PbB₄O₇ [Pmn2₁] by PBE => calculated minimum direct band gap 4.83 eV